Calculated properties

tantalum vanadium boride (TaVB4) in Immm
functional: r²SCAN
CIELAB lightness L*: 84
CIELAB a*: 0.00
b* value: 14
C* value in CIELAB color space: 14

barium neptunium oxide (Ba3Np2O7) in I4/mmm
functional: r²SCAN
m_e* (∥ ab): 1.6 m0
m_e* along c: 13 m0